Computed values

1. In-Zn-O in the amorphous phase (In:Zn at. ratio 1:1), interstitial H (charge 0; as H on metal; nearest metals Zn at 1.8 Å, Zn at 1.8 Å, In at 2.9 Å, In at 3.0 Å and Zn at 3.2 Å): HSE06 on r²SCAN geometries (remark: not checked against measurements; a learned potential made the glass; the structure isn't a minimum in HSE06; this form is never the stable one in HSE06) standard deviation of the full EPR spectrum due to In, Ga and H hyperfine splittings 18.3 mT, standard deviation of the full EPR spectrum due to In, Ga and H hyperfine splittings excluding the largest-contributing nucleus 9.8 mT, participation ratio (PR) of the spin density as a fraction of a roughly 160-atom cell 0.043
2. amorphous InGaZnO4 of low density (4.75 g/cm³), O vacancy (charge +1; the missing O was bonded to 2 In and 1 Ga; nearest metals Ga at 1.7 Å, In at 2.3 Å, In at 2.3 Å, Ga at 3.3 Å and Zn at 3.3 Å): DFT-r2SCAN (remark: not checked against measurements; a learned potential made the glass; this form is never the stable one in HSE06) standard deviation of the full EPR spectrum due to In, Ga and H hyperfine splittings 95.4 mT, standard deviation of the full EPR spectrum due to In, Ga and H hyperfine splittings excluding the largest-contributing nucleus 54.1 mT, participation ratio (PR) of the spin density as a fraction of a roughly 170-atom cell 0.047